Crystal	Symmetry	System	Theory	Remark	Result
monoclinic W4SnS10	Cm	-	HISS	doubtful: the gap is so narrow that the bands may be inverted	hole mass (harmonic mean over directions) 1.948 m_e
orthorhombic Cs4Pb2Cl4I3Br	Amm2	-	r2SCAN	-	hole mass (harmonic mean over directions) 0.529 m_e; energy of mixing from Cs2PbCl2Br2 and Cs2PbCl2I2 in the I4/mmm structure 1.761 meV/atom
tetragonal La2Zr2O5Te2	I4/mmm	-	r²SCAN+D3(BJ)-ATM	-	hole mass (harmonic mean over directions) 0.501 m_e
monoclinic LiHfZrN3	C2/m	-	r2SCAN	doubtful	hole mass (harmonic mean over directions) 0.787 m_e
monoclinic MgCd2Cl6	C2/m	-	TASK	-	hole mass (harmonic mean over directions) 2.084 m_e
CdAt2	R-3m	sheet, 3 layers	MGGAC	-	hole mass (harmonic mean over directions) 0.653 m_e
monoclinic MgCd3S3Se	Cm	-	r²SCAN+rVV10	-	hole mass (harmonic mean over directions) 0.412 m_e
HfZr3S8	R-3m	-	r²SCAN+D3(BJ)	-	hole mass (harmonic mean over directions) 0.789 m_e
trigonal CsYCdBr6	P312	-	HSE06	doubtful	hole mass (harmonic mean over directions) 5.035 m_e
Ti3Pt2NiSi3	Imm2	-	BEEF-vdW	-	hole mass (harmonic mean over directions) 1.222 m_e
tetragonal Rb2CdCl2Br2	I4/mmm	-	r²SCAN+D4	doubtful	hole mass (harmonic mean over directions) 5.532 m_e
ThOHCl	R-3m	sheet, 1 layer	r2SCAN	-	hole mass (harmonic mean over directions) 1.572 m_e
Na2SnGeF4Br2	Pm	-	PBEsol	doubtful	hole mass (harmonic mean over directions) 1.271 m_e
Zn2WO4	C2/c	-	PBEsol	-	hole mass (harmonic mean over directions) 0.446 m_e; shear modulus (Hill average) 43.09 GPa; Young's modulus (Hill average) 111.4 GPa; Poisson's ratio (Hill average) 0.293; longitudinal speed of sound in a polycrystal 4.662 km/s
tetragonal AgZnVO4	I-4	-	LDA	doubtful	hole mass (harmonic mean over directions) 5.317 m_e
monoclinic CsSnFBr2	P2_1/m	-	PBEsol	doubtful	hole mass (harmonic mean over directions) 0.957 m_e